When the reaction O-H* + HfCl4 → O-HfCl3* + HCl on methylated amorphous SiO2 (a model of SiOCH), with 2.8 Si-CH3 and 1.4 OH per nm² (1.45 nm² cell, gas at 10 Pa) is calculated with transition-state theory on optB88-vdW//r2SCAN+rVV10 (remark: r2SCAN+rVV10 missed its lab check on sticking probabilities; one patch of a glass that a learned potential made; the slab may have a lower form), the Arrhenius activation energy of the surface reaction starting from the adsorbed state at 250 °C is 0.51 eV, the log10 k_fwd (k_fwd in s⁻¹, adsorbed reactant) at 250 °C is 7.5, the log10(k_−1/s⁻¹) for the reverse step at 250 °C is 8.9 and the log10 of the reactive sticking coefficient at 250 °C is -0.6.

When the reaction N-H* + MoCl5 → N-MoCl4* + HCl at a full inhibitor layer of 1,2,4-triazole (bound by triazole + NH2* → C2H2N3* + NH3; 3.4 per nm²), less one molecule per cell, on a-Si3N4 with an areal density of 4.3 per nm² for NH2 and 4.3 per nm² for NH (1.16 nm² slab cell, gas phase at 10 Pa) is calculated with transition-state theory on HSE06-D3(BJ)//r2SCAN+rVV10 (remark: not checked against measurements; an unconfirmed saddle; its edge-sharing tetrahedra may be unusually reactive; one patch of a glass that a learned potential made; the slab has a lower form; with estimated vibrations), the Arrhenius activation energy of the surface reaction starting from the adsorbed state at 400 °C is 1.45 eV, the log10 k_fwd (k_fwd in s⁻¹, adsorbed reactant) at 400 °C is 2.4, the log10(k_−1/s⁻¹) for the reverse step at 400 °C is 10.5 and the log10 of the reactive sticking coefficient at 400 °C is -3.3.